Calculated properties

With r2SCAN meta-GGA, we obtain for Tl$_4$MnSnF$_{12}$ (R-3m, No. 166) (+1% biaxial strain in the (0001) plane) an average volume per atom of 17.5 A^3/atom.